CdZn₂F₆ (space group C2/m)
functional: r2SCAN meta-GGA
energy separation between the two highest valence bands: 0.05 eV